Formula; Space group; Functional; Remark; ΔE_mix vs. C2/m As2Te3 and C2/m As2S3 [meV atom⁻¹]
As4Te3S3; Cm, no. 8; r²SCAN+D4; doubtful: it includes the strain energy of another functional's geometry; 20.58